We ran r²SCAN on Ti_In at the In core of the 30° Shockley partial dislocation in InP (F-43m, No. 216) (Burgers vector 1/6⟨112⟩, line along ⟨110⟩, glide plane (111), core structure: glide set, with its core atoms paired along the line, one defect per 16.7 Å of line) and found that its distance from Ti to its nearest atom (in the bulk, charge 0) is 2.46 Å, its Löwdin charge of Ti (in the bulk, charge 0) is 0.94 e, its Hirshfeld moment of Ti (in the bulk, charge 0) is 0.85 μB and its relaxation volume (in the bulk, charge 0) is -6.0 Å³.

We ran r²SCAN on an added Ti atom in a-Si3N4 (charge +1 e, most stable site in each amorphous cell, cell-averaged) (remark: this method missed its lab check; a learned potential made the glass; the guest binds to a flaw of the glass in some cells) and found that its distance from Ti to its nearest atom is 1.95 Å.

When Si-site Ti at an a-type TED in SiC (P63mc, No. 186) (4H polytype, b = 1/3⟨11-20⟩, line direction [0001], slip plane (1-100), lowest-energy core found, defect spacing 10.1 Å along the line) is calculated with r²SCAN, the distance from Ti to its nearest atom (at the core, charge 0) is 2.09 Å, the Löwdin charge of Ti (at the core, charge 0) is 1.26 e, the distance of its best site from the core's centre (charge 0) is 1.4 Å and the excess Voronoi volume of its best site in the clean core (charge 0) is 27.3 %.